First-principles data

When interstitial Na at the Si core of the 90° Shockley partial in SiC (F-43m) (Burgers vector 1/6⟨112⟩, line along ⟨110⟩, glide plane (111), core structure: glide set, with the double-period reconstruction, one defect per 12.3 Å of line) is calculated with r2SCAN, the nearest-neighbour distance of Na in the bulk, charge state +1 is 1.99 Å and the Löwdin charge of Na in the bulk, charge state +1 is 0.80 e.
When interstitial Na at the Zn core of the 30° Shockley partial in ZnTe (F-43m) (Burgers vector 1/6⟨112⟩, line along ⟨110⟩, glide plane (111), core structure: glide set, unreconstructed, one defect per 17.3 Å of line) is calculated with r2SCAN, the nearest-neighbour distance of Na in the bulk, charge state +1 is 2.83 Å and the Löwdin charge of Na in the bulk, charge state +1 is 0.57 e.